{"compound": "H3O⁺-mediated Si–O bond hydrolysis in Si(OH)F2–OSi(OH)3 (SiO2 cluster model) in aqueous solution", "system": "3 further explicit waters, etchant at 1 mol/L, associative path", "method": "LC-ωPBE-D3(BJ)/SMD//B3LYP-D4", "remark": "this method missed its lab check; in ωB97M-V/SMD it lies below a neighboring minimum, so is no barrier from that side; probably too high, as the hydronium must stay beside the bond", "Gibbs energy of the third transition state relative to the separated reactants (H transfer, 25 °C) [kJ/mol]": 68.9}
{"compound": "migration of O atoms along the symmetric Σ7 [-111] tilt grain boundary on the (321) plane in fcc Ir", "method": "RPBE", "remark": "the same calculation in r2SCAN missed its lab check", "energy of the substitutional O above the most stable state of O there [eV]": 0.00, "energy of the interstitial O above the most stable state of O there [eV]": 0.29}
{"compound": "elementary step CH3CH* → CH3C* + H* on the Al/Cu-terminated η2-CuAl(001) surface, with cell axes ordered b < c < a", "method": "RPBE//rev-vdW-DF2", "activation barrier from the adsorbed reactant [eV]": 1.78}
{"compound": "oxidative addition reaction RhCl3 + GeH4 → RhH(GeH3)Cl3 in the gas phase", "method": "r²SCAN-D4//ωB97X-D3(BJ)", "remark": "the same calculation in ωB97M-V missed its lab check on transition metals' reaction enthalpies; a ground state's spin is unsure; a species has a lower, rearranged form", "reaction enthalpy at 298 K [kJ/mol]": -94.8}